First-principles data

Calculations on SiC₅ (No. 156) with HSE06@PBE yield a calculated band gap of 2.40 eV.